DFT results

α-cristobalite SiO2(101) surface with 4.9 single silanol groups per nm², C atom (bonded to 3 C and La; one of 3 alike) of intact adsorbed La(iPrCp)3, coverage 0.61 per nm²
functional: r²SCAN+rVV10
shortest C–C bond length: 1.42 Å
longest C-C bond distance: 1.51 Å
d(C–La): 2.84 Å
vertical distance above the highest heavy atom of the adsorbate-free surface: 3.6 Å

a-HfO2 with OH coverage of 6.7 nm⁻², C atom (in C5H9O2; bonded to 4 C) of reacted tBuCOOH (split into C5H9O2 (on Hf) and H (on O)), coverage 0.84 per nm²
functional: r²SCAN+rVV10
remark: one small patch, and a learned potential made the glass; other products may be lower
shortest C–C bond length: 1.52 Å
longest C-C bond distance: 1.54 Å
vertical distance above the highest heavy atom of the adsorbate-free surface: 0.6 Å

Mo(110), with half a layer of O in threefold hollows (2×1), C atom (bonded to 2 C and N) of intact adsorbed aniline, coverage 0.89 per nm²
functional: r²SCAN+rVV10
shortest C–C bond length: 1.39 Å
longest C-C bond distance: 1.40 Å
d(C–N): 1.44 Å
vertical distance above the highest heavy atom of the adsorbate-free surface: 2.0 Å